| crystal | space group | case | method | remark | result |
|---|---|---|---|---|---|
| bixbyite indium(III) oxide | - | defect pair of an In vacancy and a F interstitial defect, 6-fold O-coordinated In site, mean distance 2.19 Å, total magnetic moment 2 μB for q = 0 and 1 μB for q = -1 | DFT-HSE06 | the same atoms are lower as another defect; one charge is never the lowest (negative U); such energies were too low in their lab check | vertical photoionization energy (electron release from charge -1) 1.94 eV |
| diamond cubic silicon | Fd-3m | O at a substitutional site, spin-polarized, total moment 0 μB at charge state 0 and 1 μB at charge state -1 | DFT-r2SCAN | it has rearranged away from the named sites; such energies were too low in their lab check | vertical photoionization energy (electron release from charge -1) 0.26 eV; vertical emission energy if radiative (hole capture at charge -1) 0.52 eV; vertical photoionization energy (hole release from charge 0) 0.73 eV |
| monoclinic hafnia | - | defect pair of a Si-for-Hf substitution and a W-for-Hf substitution, spin-polarized, total moment 1 μB at charge state +3 and 0 μB at charge state +2 | DFT-r2SCAN | the same atoms are lower as another defect; one charge would lose its carrier to a band; the host also self-traps holes; such energies were too low in their lab check | vertical photoionization energy (hole release from charge +3) 0.82 eV |
| alpha-quartz SiO2 | P3221 | Ge on Si's site next to a vacancy of O, net spin 1 μB at charge -1 and 0 μB at charge -2 | DFT-r2SCAN | the same atoms are lower as another defect; such energies were too low in their lab check | vertical photoionization energy (electron release from charge -2) 1.57 eV; vertical emission energy if radiative (hole capture at charge -2) 5.04 eV |